Calculated properties

When an interstitial Co atom in zinc-blende Si0.5Ge0.5 (chemically ordered alloy, total spin moment of 2 μ_B in the +1 charge state and 3 μ_B in the 0 charge state) is calculated with HISS, the offset ΔQ of the potential energy curve minima for charge states +1 and 0 is 0.29 amu^½ Å and the max. atomic displacement, +1/0 is 0.01 angstrom.
When an interstitial H atom in baddeleyite-type hafnia (net magnetization 1 μB (q = 0), 0 μB (q = -1)) is calculated with HISS (remark: one charge is never the lowest (negative U)), the offset ΔQ of the potential energy curve minima for charge states 0 and -1 is 3.64 amu^½ Å and the max. atomic displacement, 0/-1 is 0.62 angstrom.